Calculated properties

According to PBEsol on HSE06 geometries, the Zn–Zr complex (Zn_Al–Zr_Al) in wurtzite AlN (charge -1, spin 1/2, about Cs symmetry, nucleus: Al with 4 N at 1.86 to 1.91 Å, 3.32 Å from the atom with the most spin, mean of 2 alike) (remark: the isotropic part lacks core polarization) has an a_iso(²⁷Al) of 12.7 MHz and a ²⁷Al anisotropic hyperfine constant b (A∥ = a + 2b) of 1.29 MHz. At the RPBE on r2SCAN geometries level, Sb replacing Al (Sb_Al) in Mo3Al (space group Pm-3n) (remark: not checked against measurements) shows a Sb impurity formation energy, referenced to bulk Sb and bulk Al of 1.27 eV. At the r2SCAN ΔSCF level, the Al–Si complex (Al_C–Si_C) in C (space group Fd-3m) (charge +1, atom: Si with 3 C at 1.79 Å and 1 Al at 2.22 Å, part of the defect) (remark: such values missed their lab check; one k-point can split like atoms by about 0.3 eV; the frozen core may make Si's shifts 10 to 20% too large) shows a Si 2p XPS chemical shift vs. Si on the C site (q = 0) of 1.61 eV, a Si 2p initial-state CLS vs. Si_C (q = 0) of 1.98 eV and a final-state contribution to the Si 2p core-level shift relative to Si on the C site in charge state 0 of -0.37 eV. According to r2SCAN+rVV10, a free-standing SnO2(110) thin film (rutile, P42/mnm, 4 cation layers) (2×1 cell of 43 Å² with 1 (O → 2 F) exchanges per face) (remark: not checked against measurements) has an out-of-plane distance between metal-ion layers 1 and 2, numbered from each free surface and averaged over the two of 3.375 Å and an out-of-plane distance between metal-ion layers 2 and 3, numbered from each free surface and averaged over the two of 3.359 Å. According to LAK with a full core hole on r2SCAN geometries, an O atom (neighbours Ga at 1.83 Å (which has 5 O), Ga at 1.84 Å (4 O), Zn at 2.01 Å (5 O)) in a-GaZnO (Ga:Zn = 5:1) (pristine structure from quench run 8, 1 eV line broadening, absolute energy scale set by the measured peak of ZnO) (remark: not checked against measurements; a learned potential made the glass) has a peak absorption cross section at the oxygen K edge (1st peak out of 3) of 0.90 Mb, an O K-edge absorption cross section at the 2nd of 3 peaks of 0.95 Mb and an O K-edge absorption cross section at the 3rd of 3 peaks of 0.34 Mb. According to B3LYP-D4/C-PCM, the second intermediate in the aqueous cleavage of the Si-O bond of Si(OSiH3)2(OH)-OSiH3 (a cluster model of SiO2) by HF with HCl (3 further explicit waters, etchant at 1 mol/L, its parts already together, associative path; at this point: adduct) has a d(Si–O) for the bond to the leaving group of 1.662 Å and an entering group–reaction centre–leaving group bond angle of 91 deg. According to RPBE on rescaled rev-vdW-DF2 geometries, Cu substituting for one Al atom at a depth of 2.9 Å in Al-terminated NiAl(100) (remark: the same calculation in rev-vdW-DF2 missed its lab check on pure metals; the clean slab may be magnetic) has a substitutional formation energy E_form (Cu supplied by solid copper, Al removed to solid aluminum) of 0.84 eV. At the DD-PBE0 level, hydrogen interstitial (H_i) in amorphous Sn-Zn oxide with Sn:Zn = 1:1 (realization no. 3 of the 155-atom cell, electron chemical potential at the CBM, atomic reference ½H2) (remark: a learned potential made the glass; not checked against measurements; includes a lasting rearrangement of the glass) shows a formation energy of the charge -1 defect at its most stable site as an OH group with two electrons trapped alongside of -0.88 eV.